First-principles data

r²SCAN+SOC run on K8Na3Tl13 (space group #166), Ba substituting for K (Ba_{K}) (12-fold site), 1 of 8 replaced finished: mean density of states in a window of roughly ±0.4 eV centred on EF = 0.228 states/eV per atom
r²SCAN+rVV10 run on body-centered cubic V, Ni on a lattice site (Ni_{V}), 1 of 32 replaced finished: mean density of states in a window of roughly ±0.4 eV centred on EF = 1.462 states/eV per atom
DFT-PBEsol run on Ti4InSnC2 (space group #187), neutral Sn vacancy (V_{Sn}), 32-atom host supercell finished: mean density of states in a window of roughly ±0.4 eV centred on EF = 0.476 states/eV per atom
r²SCAN+SOC run on alpha-NbPd3, Cd substituting for Pd (Cd_{Pd}) (site 1 of 2), 1 of 27 replaced finished: mean density of states in a window of roughly ±0.4 eV centred on EF = 0.494 states/eV per atom
DFT-r2SCAN run on Li2BaCd2Ge2 (space group #12) finished: mean density of states in a window of roughly ±0.4 eV centred on EF = 0.228 states/eV per atom
optB86b-vdW run on Hf5Si3 (space group #193), Ga substituting for Si (Ga_{Si}), 1 of 12 replaced finished: mean density of states in a window of roughly ±0.4 eV centred on EF = 0.490 states/eV per atom
DFT-r2SCAN run on Ca2Pd5PtAl4 (space group #65) (remark: doubtful) finished: mean density of states in a window of roughly ±0.4 eV centred on EF = 0.259 states/eV per atom
r²SCAN+SOC run on LaZn3Ge (space group Fmm2) finished: mean density of states in a window of roughly ±0.4 eV centred on EF = 0.258 states/eV per atom
OFR2 run on FeNiB (space group Pnma), C substituting for B, 1 in 8 finished: mean density of states in a window of roughly ±0.4 eV centred on EF = 0.550 states/eV per atom, spin polarisation near the Fermi level = -45.43 %, net magnetic moment of the simulation cell (spin only) = 20.42 μ_B, maximum spin magnetic moment on a single atom = 2.427 μ_B
optPBE-vdW run on HfRh4Zn2Si (space group #123), Sb substituting for Si (Sb_{Si}), 1 of 4 replaced finished: mean density of states in a window of roughly ±0.4 eV centred on EF = 0.286 states/eV per atom
optPBE-vdW run on Y4ZrSi3 (space group P-31m), V substituting for Zr, 1 in 4 finished: mean density of states in a window of roughly ±0.4 eV centred on EF = 0.734 states/eV per atom, spin polarisation near the Fermi level = -4.07 %, net magnetic moment of the simulation cell (spin only) = 1.579 μ_B, maximum spin magnetic moment on a single atom = 1.656 μ_B
HISS run on Ru3NiAl4 (space group #139) (remark: doubtful) finished: mean density of states in a window of roughly ±0.4 eV centred on EF = 0.262 states/eV per atom
DFT-r2SCAN run on Mn3Fe6Pt2Pd (space group #25), Al substituting for Pt (Al_{Pt}) (next to 6 Fe, 6 Mn, 1 Pd and 1 Pt), 1 of 4 replaced finished: mean density of states in a window of roughly ±0.4 eV centred on EF = 0.661 states/eV per atom, spin polarisation near the Fermi level = -53.26 %, net magnetic moment of the simulation cell (spin only) = 57.83 μ_B, maximum spin magnetic moment on a single atom = 3.807 μ_B
MGGAC run on Zr2TiCN2 (space group #156), Mo substituting for Zr (Mo_{Zr}) (next to 3 C and 3 N), 25% Mo substitution finished: mean density of states in a window of roughly ±0.4 eV centred on EF = 0.362 states/eV per atom
DFT-r2SCAN run on pyrochlore La2Ir2O7 finished: mean density of states in a window of roughly ±0.4 eV centred on EF = 0.400 states/eV per atom
DFT-r2SCAN run on Sr2HfPt4Ge3 (space group #21), Au substituting for Pt (Au_{Pt}) (site 1 of 3), 1 of 12 replaced finished: mean density of states in a window of roughly ±0.4 eV centred on EF = 0.521 states/eV per atom